Computed values

Task: estimate the GGA-PBEsol result for the (100) surface of Cu2 La2 O5 (space group C2/m, #12) (12.2 Å thick film).
Answer: specific surface energy 0.56 J m-2

Task: estimate the rMS-RPBEl result for the (010) surface of Al2 Cu1 Mg1 Pd2 Y3 (space group Amm2, #38) (18.5 Å thick film) (remark: doubtful: it includes the strain energy of another functional's geometry).
Answer: specific surface energy 1.42 J m-2

Q: What does MACE-MPA-0 (machine-learned potential) give for the (11-20) surface of MnPdS2 (space group R-3m) (7.8 Å film)?
A: The specific surface energy is 0.64 J m-2.

Task: estimate the HISS result for the (001) surface of low-temperature orthorhombic sodium cyanide (space group Pmmn, #59) (9.7 Å thick film) (remark: doubtful: it includes the strain energy of another functional's geometry).
Answer: specific surface energy 0.45 J m-2

Task: estimate the r²SCAN result for the (11-20) surface of Bi1 La3 S2 (space group P-3m1, #164) (6.4 Å thick film).
Answer: specific surface energy 0.94 J m-2

Q: What does LDA give for the (110) surface of WSnS3Se (space group Imm2) (5.1 Å film) (remark: doubtful: it includes the strain energy of another functional's geometry)?
A: The specific surface energy is 0.39 J m-2.

Q: What does r²SCAN give for the (100) surface of ordered Cd0.8Hg0.2O (space group C2/m, #12) (14.4 Å thick film)?
A: The specific surface energy is 1.54 J m-2.

Q: What does r²SCAN give for the (11-20) surface of Ag1 Au2 Ca1 Zn2 (space group P-3m1, #164) (8.9 Å thick film)?
A: The specific surface energy is 1.00 J m-2.

Q: What does MACE-MPA-0 (machine-learned potential) give for the (10-10) surface of Sb2 Sc6 W1 (space group P-62m, #189) (6.5 Å thick film)?
A: The specific surface energy is 0.96 J m-2.

Task: estimate the CHGNet 0.3.0 (machine-learned potential) result for the (010) surface of Eu1 Ir1 Sn2 (space group Cmcm, #63) (5.5 Å thick film).
Answer: specific surface energy 0.32 J m-2

Task: estimate the GGA-PBEsol result for the (010) surface of ordered InCl0.6I0.4 (space group C2/m, #12) (7.2 Å thick film) (remark: doubtful: the cell's symmetry or starting geometry may have kept it from a lower structure).
Answer: specific surface energy 0.14 J m-2

Q: What does r²SCAN give for the (001) surface of rubidium pentafluoroantimonate (space group Cmcm, #63) (13.6 Å thick film)?
A: The specific surface energy is 0.28 J m-2.

Task: estimate the r²SCAN result for the (101) surface of Ti1 Zn1 Zr4 (space group P4/mmm, #123) (6.0 Å thick film).
Answer: specific surface energy 1.88 J m-2

Q: What does r2SCAN+D4 give for the (11-20) surface of Al3 As5 B1 Ga1 (space group R3m, #160) (3.9 Å thick film)?
A: The specific surface energy is 0.65 J m-2.

Task: estimate the HSE result for the (010) surface of Nb1 P1 Ta2 (space group Cmcm, #63) (9.6 Å thick film) (remark: doubtful: it includes the strain energy of another functional's geometry).
Answer: specific surface energy 2.81 J m-2

Task: estimate the r2SCAN+rVV10 result for the (010) surface of NbFeGe (space group Pnma) (9.5 Å film) (remark: doubtful: it includes the strain energy of another functional's geometry).
Answer: specific surface energy 2.00 J m-2

Q: What does r²SCAN give for the (11-20) surface of Ni4 Pt3 (space group R3m, #160) (6.6 Å thick film)?
A: The specific surface energy is 2.12 J m-2.

Task: estimate the HSE result for the (110) surface of B2 C1 S1 (space group I-42d, #122) (5.8 Å thick film).
Answer: specific surface energy 1.73 J m-2

Task: estimate the optPBE-vdW result for the (311) surface of Ge1 Mn3 (space group Pm-3m, #221) (6.5 Å thick film) (remark: doubtful: it includes the strain energy of another functional's geometry).
Answer: specific surface energy 1.90 J m-2

Q: What does r²SCAN give for the (11-20) surface of yttrium fluoroselenide (space group P63/mmc, #194) (9.9 Å thick film)?
A: The specific surface energy is 0.84 J m-2.

Q: What does r²SCAN give for the (010) surface of Ag1 Sb1 Se1 (space group Pnma, #62) (4.3 Å thick film)?
A: The specific surface energy is 0.31 J m-2.

Task: estimate the HSE result for the (110) surface of cobalt monoboride (space group I41/amd, #141) (4.1 Å thick film) (remark: doubtful: it includes the strain energy of another functional's geometry).
Answer: specific surface energy 2.51 J m-2

Q: What does EAM (force field) give for the (100) surface of Cu1 Fe2 Pd6 (space group Fmmm, #69) (5.8 Å thick film)?
A: The specific surface energy is 1.68 J m-2.

Q: What does GGA-PBEsol give for the (110) surface of LiMgPdSn (space group F-43m) (4.5 Å film)?
A: The specific surface energy is 0.92 J m-2.

Q: What does HSE03 give for the (110) surface of Au3 Ni1 (space group P4/mmm, #123) (6.1 Å thick film) (remark: doubtful: it includes the strain energy of another functional's geometry)?
A: The specific surface energy is 1.20 J m-2.

Q: What does r2SCAN+D3(BJ) give for the (001) surface of silver selenate (space group Fddd, #70) (9.4 Å thick film)?
A: The specific surface energy is 0.50 J m-2.

Q: What does EAM (force field) give for the (110) surface of Au1 Ta8 (space group I4/mmm, #139) (6.8 Å thick film)?
A: The specific surface energy is 2.14 J m-2.

Task: estimate the HSE result for the (110) surface of Cr4 Ni1 V5 (space group P4/mmm, #123) (8.2 Å thick film) (remark: doubtful: it includes the strain energy of another functional's geometry).
Answer: specific surface energy 3.06 J m-2

Task: estimate the r²SCAN result for the (100) surface of Cu1 O2 Rb1 (space group Cmcm, #63) (12.1 Å thick film).
Answer: specific surface energy 0.27 J m-2

Task: estimate the HISS result for the (001) surface of Cu1 Nb1 Te2 (space group P21/m, #11) (20.6 Å thick film) (remark: doubtful: it includes the strain energy of another functional's geometry).
Answer: specific surface energy 0.46 J m-2

Q: What does PET-OMat-S (machine-learned potential) give for the (100) surface of O4 V1 W1 (space group Pmn21, #31) (4.2 Å thick film)?
A: The specific surface energy is 1.72 J m-2.

Task: estimate the r²SCAN result for the (001) surface of Ti2MoGe6 (space group C222) (13.4 Å film).
Answer: specific surface energy 1.57 J m-2